Simulation summary

monoclinic Zr₂Pt₂Se₅Te₃ [Pm] / PET-OMat-S (machine-learned potential) (remark: doubtful: it includes the strain energy of another functional's geometry) / formation energy -0.71 eV/atom
tetragonal RhNi₆Ag [P4/mmm], on the lattice of RhNi6Cu / PBEsol / density of states within about 0.2 eV of the Fermi level 1.414 states/eV per atom / spin polarisation near the Fermi level -46.65 % / largest spin moment on one atom 0.717 μB
Ti3HfC4 [Cmmm], -2% biaxial strain in the (001) plane / r²SCAN / longest distance from C to its first shell of neighbours 2.236 Å / strain normal to the (001) plane 1.075 %
monoclinic BaSiSb₂O₈ [C2/m], on the lattice of BaSiP2O8 / PBEsol / mean electron effective mass 0.37 m_e
tetragonal FeC₄N₆ [P4₂/mnm] / PBEsol (remark: without LO-TO splitting) / highest zone-center phonon frequency 2331 cm-1
cubic CoCl₂ [Fm3̄m] / r2SCAN+SOC (remark: not the ground state) / net magnetic moment 1.00 μB/atom
monoclinic RbCrSe₂ [C2/c] / HSE06 (remark: doubtful: it relaxed to a cell whose proportions differ from the given one's by over 8%) / largest spin moment on one atom 2.988 μB
HfFeMg4 [F-43m] / SevenNet-l3i5 (machine-learned potential) (remark: not the ground state; without LO-TO splitting) / highest zone-center phonon frequency 481 cm-1
triclinic HfNbTaTiC₄ [P1̄], -0.8% biaxial strain in the (100) plane / HSE06 / density of states within about 0.4 eV of the Fermi level 0.226 states/eV per atom / energy relative to the unstrained cell 2.961 meV/atom / mean in-plane stress, positive in tension -5.365 GPa
Fe6AlSi [P-6m2] / MS2 / density of states within about 0.2 eV of the Fermi level 0.528 states/eV per atom / spin polarisation near the Fermi level -11.33 % / largest spin moment on one atom 2.182 μB
tetragonal TaW₇ [I4/mmm] / PBEsol (remark: without LO-TO splitting) / highest zone-center phonon frequency 212 cm-1
tetragonal CrAu₄ [I4/m], spins up-up-down / LDA (VWN) / net magnetic moment 0.24 μB/atom
trigonal ReCl₆ [P3̄1m], -1% biaxial strain in the (0001) plane / rev-vdW-DF2 / density of states within about 0.2 eV of the Fermi level 0.657 states/eV per atom / spin polarisation near the Fermi level 53.78 % / largest spin moment on one atom 0.747 μB / energy relative to the unstrained cell 1.144 meV/atom / mean in-plane stress, positive in tension -0.472 GPa
triclinic C₄H₈N₂O₂Se [P1̄] / HSE06+D3 / volume 9.9 Å³/atom
tetragonal Sc₃AuIn₂ [P4/mmm] / TPSS / volume 21.2 Å³/atom
triclinic C₃₆H₃₀Se₆ [P1̄] / rVV10 / volume 11.1 Å³/atom